Computed values

Within DD-PBE0, interstitial H in non-crystalline InGaZnO4 (structure 1, 168 atoms per cell, EF = EC, μ = ½E(H2)) (remark: a learned potential made the glass; not checked against measurements) is found to have a formation energy at the most stable site (charge +1) of -0.70 eV and a formation energy at the most stable site (charge -1, counting only the hydride at -1) of 0.12 eV.